[WC] lithium thiogallate (No. 122): reciprocal of the direction-averaged inverse hole effective mass = 0.585 m_0, Voigt–Reuss–Hill shear modulus = 20.53 GPa, modulus of elasticity (Hill average) = 53.46 GPa, elastic stiffness constant C11 = 63.22 GPa, elastic stiffness constant C12 = 29.10 GPa, elastic stiffness constant C13 = 39.98 GPa